rhombohedral Ga3Mg2Ru (R-3m, #166), Zn_Ga, sublattice concentration 1/12
functional: r2SCAN+D3(BJ)
DOS near E_F (about ±0.4 eV): 0.364 states/eV per atom

NaCl-type GaP, neutral P_Ga, 32 atoms per supercell
functional: DFT-PBEsol
DOS near E_F (about ±0.4 eV): 0.434 states/eV per atom

tetragonal C2OTi6 (P42/mnm, #136), B_C, 25% B substitution
functional: DFT-HSE06
DOS near E_F (about ±0.4 eV): 0.405 states/eV per atom

cubic AsCuPd2 (Fm-3m, #225), neutral Cu_As, 32 atoms per supercell
functional: DFT-HSE06
DOS near E_F (about ±0.4 eV): 0.319 states/eV per atom

rhombohedral N3Nb2Zr (R32, #155), C_N, 4.17% C substitution
functional: DFT-PBEsol
DOS near E_F (about ±0.4 eV): 0.341 states/eV per atom

monoclinic C4Ti7Zr (Pm, #6), neutral V_Ti (site 5 of 5), 36 atoms per supercell
functional: SOGGA
DOS near E_F (about ±0.4 eV): 0.664 states/eV per atom

La8CoCu2 (C2/m), Ni substituting for Cu, 1 in 6
functional: DFT-HSE06
DOS near E_F (about ±0.4 eV): 0.889 states/eV per atom

tetragonal MgMnPd14 (P4/mmm, #123), neutral V_Pd (site 1 of 5), 32 atoms per supercell
functional: DFT-PBEsol
DOS near E_F (about ±0.4 eV): 1.181 states/eV per atom
spin polarization ratio near the Fermi energy: 1.42 %
maximum local spin moment: 3.976 μB

trigonal CrMo2N4V (P3m1, #156), neutral vanadium-on-molybdenum antisite defect (site 1 of 2), 32 atoms per supercell
functional: DFT-r2SCAN
DOS near E_F (about ±0.4 eV): 0.373 states/eV per atom
spin polarization ratio near the Fermi energy: -7.08 %
total spin magnetic moment of the cell: 11.11 μB
maximum local spin moment: 2.361 μB

L12 NbRu3
functional: DFT-PBEsol
DOS near E_F (about ±0.4 eV): 1.103 states/eV per atom

trigonal Ag2Pt3 (P-3m1, #164)
functional: DFT-HSE06
DOS near E_F (about ±0.4 eV): 0.519 states/eV per atom

hexagonal In2Pt3 (P63/mmc, #194), Rh_Pt, sublattice concentration 1/24
functional: HISS
DOS near E_F (about ±0.4 eV): 0.187 states/eV per atom

tetragonal Sc2Te (I4/mmm, #139)
functional: rMS-RPBEl
DOS near E_F (about ±0.4 eV): 0.874 states/eV per atom

monoclinic BiGaGe3Te6 (Cm, #8), neutral V_Te (site 5 of 6), 33 atoms per supercell
functional: r2SCAN-L
DOS near E_F (about ±0.4 eV): 0.336 states/eV per atom

Z-phase CrNNb, W_Nb, sublattice concentration 1/8
functional: r2SCAN-L
DOS near E_F (about ±0.4 eV): 0.414 states/eV per atom

TaPd2 (Immm)
functional: AM05
DOS near E_F (about ±0.4 eV): 0.592 states/eV per atom

trigonal C3HfNbTa (P3m1, #156), neutral O_i, 48 atoms per supercell
functional: DFT-HSE06
DOS near E_F (about ±0.4 eV): 0.291 states/eV per atom

trigonal S7Sn3TeTi (P3m1, #156), Cl_S (site 2 of 7), sublattice concentration 1/21
functional: r2SCAN+D3(BJ)
DOS near E_F (about ±0.4 eV): 0.365 states/eV per atom

tetragonal As4Ca2Ni3Pd (P-4m2, #115), Au_Pd, sublattice concentration 1/4
functional: AM05
DOS near E_F (about ±0.4 eV): 0.527 states/eV per atom

A15 Nb3Te, Br_Te, sublattice concentration 1/16
functional: rMS-RPBEl
DOS near E_F (about ±0.4 eV): 0.535 states/eV per atom

trigonal B2CaPt6 (P-31m, #162)
functional: optB88-vdW
DOS near E_F (about ±0.4 eV): 0.294 states/eV per atom

MgY4AuZn2 (R-3m), In substituting for Mg, 1 in 4
functional: DFT-PBEsol
DOS near E_F (about ±0.4 eV): 0.833 states/eV per atom

hexagonal Ca5Mg (P-62m, #189)
functional: DFT-r2SCAN
DOS near E_F (about ±0.4 eV): 1.040 states/eV per atom

orthorhombic Al4CuNi2Pt (Pmmm, #47), Mn_Ni (site 2 of 2), sublattice concentration 1/8
functional: vdW-DF-cx
DOS near E_F (about ±0.4 eV): 0.353 states/eV per atom

tetragonal GeNiPd (P4/nmm, #129), Mn_Ni, sublattice concentration 1/8
functional: DFT-PBEsol
DOS near E_F (about ±0.4 eV): 0.327 states/eV per atom
spin polarization ratio near the Fermi energy: -39.84 %
total spin magnetic moment of the cell: 2.392 μB
maximum local spin moment: 2.288 μB

PdPtSTe3, 2D slab
functional: vdW-DF-cx
DOS near E_F (about ±0.4 eV): 0.479 states/eV per atom

HfZr2Pd (P4/mmm), Cu substituting for Pd, 1 in 8
functional: r2SCAN+rVV10
DOS near E_F (about ±0.4 eV): 0.880 states/eV per atom

orthorhombic Mo2Se8VW (Pmm2, #25)
functional: r2SCAN-L
DOS near E_F (about ±0.4 eV): 0.347 states/eV per atom

cubic BFe6Ta2 (Fm-3m, #225)
functional: DFT-r2SCAN
DOS near E_F (about ±0.4 eV): 0.897 states/eV per atom
spin polarization ratio near the Fermi energy: -82.23 %
maximum local spin moment: 1.543 μB

TaFe2Pb3O9 (P-3m1), neutral O vacancy (next to 2 Fe), 30-atom cell
functional: DFT-HSE06
DOS near E_F (about ±0.4 eV): 0.000 states/eV per atom
total spin magnetic moment of the cell: 20 μB
maximum local spin moment: 4.173 μB

tetragonal Au2Ti (I4/mmm, #139), Ge_Au, sublattice concentration 1/18
functional: vdW-DF2
DOS near E_F (about ±0.4 eV): 0.748 states/eV per atom
spin polarization ratio near the Fermi energy: 15.77 %
total spin magnetic moment of the cell: 4.748 μB
maximum local spin moment: 0.626 μB

orthorhombic BiIn2Ti5 (Fmmm, #69)
functional: DFT-HSE06
DOS near E_F (about ±0.4 eV): 0.586 states/eV per atom